Simulation summary

We ran vdW-DF-cx on Al₄RhRu₃ (P4/mmm, tetragonal) (P4/mmm ordered phase, 33% dissimilar pairs) (remark: doubtful: it includes the strain energy of another functional's geometry) and found that its total energy with respect to the Im3̄m-ordered phase is -3.101 meV/atom.

When PdCo₃Fe₄ (P4/mmm, tetragonal) (P4/mmm ordered phase, 50% dissimilar pairs) is calculated with SevenNet-l3i5 (machine-learned potential), the total energy with respect to the Im3̄m-ordered phase is -98.09 meV/atom.